Simulation summary

r²SCAN on HSE06 geometries run on bixbyite In2O3 in Ia-3, interstitial N, charge 0, spin 1/2, about C1 symmetry, nucleus: In with 5 O at 2.11 to 2.21 Å and 1 N at 2.40 Å, 2.4 Å from the atom with the most spin (remark: the isotropic part lacks core polarization) finished: isotropic ¹¹⁵In hyperfine coupling a = 210 MHz, axial ¹¹⁵In hyperfine coupling b (A∥ = a + 2b) = 18.8 MHz
HSE06 run on InGaZnO4 in P2/m, monoclinic, Fe_Ga, Ga and Zn ordered in rows, charge 0, spin 5/2, about Cs symmetry, nucleus: In with 6 O at 2.15 to 2.21 Å, 3.62 Å from the atom with the most spin, mean of 2 alike (remark: the isotropic part lacks core polarization) finished: isotropic ¹¹⁵In hyperfine coupling a = 2.38 MHz, axial ¹¹⁵In hyperfine coupling b (A∥ = a + 2b) = 0.67 MHz